First-principles data

| Crystal | Space group | Case | Method | Wire-grid transmittance at 365 nm [%] |
|---|---|---|---|---|
| Cu2HgO4 | I4_1/a, no. 88 | gap: G0W0, wavelength: 365, period: 100, width: 30, height: 150 | Meep, on r2SCAN with the gap of G0W0@r2SCAN | 64 |
| NRe3 | P-6m2, no. 187 | gap: HSE06, wavelength: 365, period: 100, width: 30, height: 200 | Meep, on r2SCAN+rVV10 | 45 |